We ran HSEsol on CsPaTe3 (P63/mmc) (NSP calculation) and found that its computed direct band gap is 0.22 eV and its ρ is 5.95 g/cc.